First-principles data

F on O's site next to F on O's site in HfO2 (Pca21) (charge +1, spin 1/2, on the O site with 3 Hf at a mean 2.10 Å and the O site with 3 Hf at a mean 2.10 Å, about C1 symmetry, nucleus: Hf with 7 O at 2.04 to 2.27 Å, 5.8 Å from the atom with the most spin) was studied in HSE06 (remark: hardly checked against measurements for such a metal; this charge is never the stable one; the electron may be partly the host's own; the orbital term is left out, and may be large; the isotropic part lacks core polarization), where its Hf-177 isotropic HFCC equals 14.1 MHz and its axial part (A∥ − A$_{iso}$)/2 of the ¹⁷⁷Hf hyperfine tensor equals 0.40 MHz.